Computed values

We ran PBE-D3 on Cu on framework Ga in siliceous CHA zeolite with 0 Ge and found that its binding of CO is 168 kJ/mol, its binding of N2 is 88.3 kJ/mol, its binding of CO2 is 37.9 kJ/mol and its largest sphere that passes is 3.3 Å.